tetragonal GaLi$_{2}$ScSe$_{4}$ [I-4]
functional: PBEsol
volume: 24.5 Å³/atom